DFT results

Q: What does DFT-r2SCAN give for solute Ti atoms in dimolybdenum nitride in No. 141 (rich limits from the elemental reference phases or the onset of spontaneous vacancy formation, neglecting secondary compound phases) (remark: this method missed its lab check; the host's order may not be its lowest; the perfect host can distort, which makes this less sure; may not be converged with the cell's size; this route is in doubt)?
A: The activation energy for Mo-vacancy-mediated diffusion at equilibrium under Mo-rich conditions, referenced to the most stable site is 2.99 eV and the N-rich equilibrium activation enthalpy of diffusion via V_Mo, with its most stable site as the zero of energy is 2.97 eV.

Task: estimate the optB88-vdW//r2SCAN+rVV10 result for the reaction [C5H7O2]* + HfCp(NMe2)3 → NMe2* + [C5H7O2]Hf(C5H5)(NMe2)2* (HfCp(NMe2)3 = (cyclopentadienyl)tris(dimethylamido)hafnium) at a full inhibitor layer of acetylacetone (enol) (bound by Hacac + OH* → C5H7O2* + H2O; 3.3 per nm²), less one molecule per cell, on a-HfO₂ with an OH site density of 6.7 sites/nm² (slab cell with a surface area of 1.19 nm²) (remark: not checked against measurements; one patch of a glass that a learned potential made; other bonds change too).
Answer: reaction energy with the products still adsorbed, referenced to the separated reactants -0.31 eV

Q: What does HSE06-D3(BJ)//r2SCAN+rVV10 give for the reaction N-H* + SiHCl3 → N-SiCl3* + H2 (first ligand exchange) on β-Si₃N₄(0001) terminated with 6.0 NH₂ and 6.0 NH groups per nm² (lateral cell size 1.50 nm²) (remark: r2SCAN+rVV10 missed its lab check on barriers)?
A: The barrier height ΔE‡ referenced to the adsorbed reactant state is 1.28 eV, the energy of the transition state with respect to the infinitely separated reactants is 0.54 eV, the Ea,rev (from adsorbed products) is 1.81 eV and the overall barrier Eb (biggest climb from any state to a downstream state, up to and including desorption) is 1.28 eV.

Q: What does r2SCAN ΔSCF give for a Ga atom (neighbours O at 1.89, 1.93, 1.95, 2.07 and 2.31 Å; H at 1.70 Å; nearest metal In at 3.21 Å; 1.7 Å from the defect) at interstitial H (charge -1; as H on metal; nearest metals Ga at 1.7 Å, In at 2.0 Å, Ga at 2.7 Å, In at 3.3 Å and In at 3.3 Å) in amorphous In-Ga oxide (In:Ga = 1:1) (remark: not checked against measurements; a learned potential made the glass; usually not the lowest form at this charge; without the cell's charged background, about 0.2 eV higher per unit of positive charge)?
A: The Ga 2p core-level shift (CLS) from the mean Ga binding energy in the pristine film is -0.38 eV.

Q: What does DFT-r2SCAN give for H_i in a-In-Ga-Zn-O (In:Ga:Zn = 3:2:1) (total charge -1, r(H–Ga) = 1.59 Å, r(H–In) = 2.26 Å, r(H···O) = 2.35 Å to the nearest O) (remark: a learned potential made the glass; this method's wavenumbers just missed their lab check)?
A: The harmonic ν_max of H is 1802 cm^-1 and the Bader charge of the hydrogen atom is -0.45 e.

Task: estimate the a mean-field microkinetic model on r2SCAN+rVV10//rev-vdW-DF2 (worse than guessing on published processes) result for thermal ALD of Ir on Ir(111) from Ir(EtCp)(cod), then H2 (doses: 10 Pa for 2 s then 100 Pa for 10 s, with 5 s purges, cod: 1,5-cyclooctadiene) (remark: this model missed its lab check; the model has no sink for the precursor's carbon, so any that stays limits growth).
Answer: lower limit of the ALD temperature window (scanned from 50 to 400 °C) 350 °C

Q: What does DFT-r2SCAN give for a free-standing 0.44 nm thick (112) film of NbP in I41md (4 atomic layers, unlike faces with the top one Nb-terminated)?
A: The smearing-broadened DOS(EF) for an in-gap Fermi level is 0.0383 states/(eV atom).

Task: estimate the r2SCAN+rVV10 result for Mo(CO)6 adsorbed on a full inhibitor layer of ethanol (bound by EtOH + OH* → C2H5O* + H2O; 5.4 per nm²) on a-Al₂O₃ with an OH site density of 7.2 sites/nm² (slab cell with a surface area of 1.11 nm²) (remark: one patch of a glass that a learned potential made; the slab has a lower form).
Answer: closest O···H contact, O of the molecule to H of an inhibitor 2.53 Å, Δz of the precursor's Mo from the undisturbed layer's top heavy atom, positive above it 1.5 Å and net QTAIM (Bader) charge of the adsorbed species -0.03 e

Task: estimate the HSE06 on r2SCAN geometries result for an O atom (neighbours Ga at 1.84 Å (which has 3 O), Ga at 1.85 Å (4 O), In at 2.23 Å (5 O); 2.95 Å from the defect) at an O vacancy (charge +1; the missing O was bonded to 1 In and 2 Ga; nearest metals Ga at 1.8 Å, Ga at 2.1 Å, In at 2.3 Å, In at 3.1 Å and In at 3.5 Å) in amorphous In-Ga-O with In:Ga = 2:1 (remark: not checked against measurements; a learned potential made the glass; it may ionize in a larger cell; this form is never the stable one in HSE06).
Answer: A_iso(¹⁷O) -48.8 MHz, principal value of A(¹⁷O) with the smallest magnitude -39.8 MHz, intermediate-magnitude principal value of the ¹⁷O hyperfine tensor -40.0 MHz and principal value of A(¹⁷O) with the largest magnitude -66.5 MHz

Q: What does r2SCAN on r2SCAN+rVV10 geometries give for a C atom (in C9H24HfN3; bonded to 3 H and N; one of 3 alike) of the adsorbed product of the step O-H* + Hf(NEtMe)4 → O-Hf(NEtMe)3* + HNEtMe on SiO₂ (amorphous, 4.1 surface OH per nm²) (at a coverage of 0.69/nm²) (remark: one small patch, and a learned potential made the glass; the surface is metastable, as it has a lower form; the product may have lower forms)?
A: The ground-state Bader charge of C is 0.40 e, the Bader charge on core-ionised C, counting the hole's positive charge is -0.74 e, the adsorbate Bader electron gain in the core-hole state (overstates charge transfer) is 0.09 and the range of initial-state C 1s core-level shifts among like atoms (max − min) is 0.36 eV.

Task: estimate the rev-vdW-DF2 result for Ni(tmeda)(C2H4)Cl adsorbed on Al/Ni-terminated NiAl(110) (tmeda: tetramethylethylenediamine) (remark: a bond is so stretched that an adsorbate may be little more than its pieces; some starts fell apart, so it may be short-lived).
Answer: length of the Ni–Cl bond in the adsorbed state 2.38 Å

Q: What does r2SCAN+rVV10 give for the reaction O-H* + HfCl4 → O-HfCl3* + HCl (first ligand exchange) on 4H-SiC(0001), with one OH on each top Si atom (0.98 nm² cell) (remark: on the hexagonally stacked one of this polytype's two terraces)?
A: The bond distance of the new Hf-O bond in the product state is 1.97 Å.

Task: estimate the r2SCAN+rVV10 result for the band of the antisymmetric Si-Cl stretch of Cl bonded to Si (one mode per cell) at the reacting site after the step SiH2Cl2(g) → SiHCl2* + H* (at two neighbouring top atoms (bare Si and bare Si)) on Si(111) covered with hydrogen except at the reacting site (A_cell = 1.2 nm²) (remark: the product may have lower forms).
Answer: average bond length for the stretching mode 2.054 Å and longitudinal Cartesian force constant between the bonded atoms 14.5 eV/Å²

Task: estimate the PBEsol on r2SCAN+rVV10 geometries result for Zr-for-Hf substitution at the (100)-plane 180° ferroelectric domain wall in o-phase (Pca2_1) Hf₀.₅Zr₀.₅O₂ (same tetragonal pattern in both domains, no polar-layer offset, cation species alternating by plane along [001], defect charge 0, site (0, 0, 0) of the nonpolar parent cell, wall area per defect 51 Å²) (remark: not checked against measurements; the fixed cell favours places midway through a step).
Answer: defect binding energy at the domain wall, where positive values favor binding 0.006 eV

Q: What does DFT-r2SCAN give for an O atom (bonded to 1 In, 2 Ga and 1 Zn; to 1 In and 2 Ga without the defect; 3.38 Å from the defect) at an O vacancy holding two H (charge +2; as one H on metal and a hydroxyl; the missing O was bonded to 1 Ga and 2 Zn; nearest metals Ga at 2.1 Å, Zn at 2.2 Å, Zn at 2.5 Å, Zn at 3.3 Å and Ga at 3.9 Å) in underdense amorphous InGaZnO₄ of density 5.53 g/cm³ (remark: not checked against measurements; a learned potential made the glass; without the cell's charged background, about 0.2 eV higher per unit of positive charge; with the core hole its sign may differ)?
A: The initial-state O 1s core-level shift (CLS) from the mean O binding energy in the defect-free film is 0.84 eV and the initial-state contribution to the O 1s binding energy shift, referenced to the same atom with no defect present is 0.72 eV.

Task: estimate the ωB97M-V//ωB97X-D3(BJ) result for the gas-phase dissociative ionization e⁻ + GaH2(SMe) → GaH2⁺ + SMe + 2 e⁻ (remark: not checked against measurements).
Answer: thermochemical threshold at 0 K 10.48 eV

Q: What does r2SCAN-D4/SMD//B3LYP-D4 with no outer waters and a literature proton hydration energy give for the aqueous half-reaction [Co(OH)3(H2O)3] + e⁻ ⇌ [Co(OH)3(H2O)]⁻ + 2 H2O (remark: the same calculation in ωB97M-V/SMD missed its lab check; the method's mean absolute error on like measurements is 0.26 V)?
A: The standard reduction potential vs. SHE is 0.24 V.

Q: What does HSE06 ΔSCF on r2SCAN+rVV10 geometries give for an O atom (in ClMoO2; bonded to Mo, and to Ga of the surface) of the adsorbed product of the step MoO2Cl2 → MoO2Cl* + Cl* on bare GaN(10-10) (coverage 1.01 per nm²) (remark: not checked against measurements; the product may have lower forms; less sure, as electrons probably drifted into a level that the hole pulls down)?
A: The O 1s binding energy shift relative to O bonded to Mo in gas-phase MoO₂Cl₂ is -2.77 eV.

Q: What does r2SCAN+rVV10//rev-vdW-DF2 give for the reaction SiBr2I* → SiBr2* + I* on Si-terminated ZrSi2(021) (axes c < a < b) (remark: not checked against measurements)?
A: The energy change of the surface reaction, each species adsorbed on its own is -1.04 eV.

Q: What does B2GP-PLYP-D3(BJ)//ωB97X-D3(BJ) give for the gas-phase ion-pair formation e⁻ + Sn(CH2SiMe3)Cl3 → SnCl3⁻ + CH2SiMe3⁺ (rearranged) + e⁻ (remark: not checked against measurements)?
A: The thermochemical threshold at 0 K is 5.37 eV.

Q: What does r2SCAN molecular dynamics give for one impact of a neutral 15 eV He atom on bare W(100) (incident along the normal, on a line that passes 0.81 Å from W at the top and 1.67 Å from W 1.5 Å below the top, slab at 0 K) (remark: one trajectory, not a mean)?
A: The peak depth of the impinging He relative to the slab's highest atom (negative on the vacuum side) is -0.54 Å, the minimum over time of the distance from the projectile to the nearest W atom is 1.21 Å and the maximum recoil energy of any W target atom is 0.44 eV.

Task: estimate the ωB97M-V//ωB97X-D3(BJ) result for the gas-phase dissociative ionization e⁻ + AsOCl3 → AsOCl2 + Cl⁺ + 2 e⁻ (remark: not checked against measurements).
Answer: thermochemical threshold at 0 K 15.80 eV

Task: estimate the RPBE result for a single adatom of Cu on Co(0001) with one quarter of its top-layer sites taken by W (remark: the added element's arrangement is assumed).
Answer: shortest adatom–Co bond length at the global-minimum site 2.42 Å, adsorption height at the most stable site, measured from the clean surface's topmost atom 1.92 Å, Bader charge q in the most favorable site 0.05 e and Hirshfeld spin moment (absolute value) of the adsorbed atom at its global-minimum adsorption site 0.08 μ_B

Task: estimate the r2SCAN+rVV10//rev-vdW-DF2 result for the bond scission of adsorbed C₂H₅ that gives CH₃* and CH₂* on the Al-terminated (100) surface of RuAl (remark: not checked against measurements).
Answer: energy change of the surface reaction, each species adsorbed on its own 0.60 eV